Simulation summary

[transition-state theory on r2SCAN+rVV10] amorphous HfO2 with 6.7 OH per nm², reaction Si3H8 → SiH(SiH3)2* + H*, 1.19 nm² cell, gas at 10 Pa (remark: this method missed its lab check on sticking probabilities; one patch of a glass that a learned potential made; with estimated vibrations): log10 of the pre-exponential factor for the reaction from the adsorbed state in s⁻¹ at 250 °C = 11.0, log k (base 10, k in s⁻¹) for the surface reaction from the adsorbed state at 250 °C = 1.5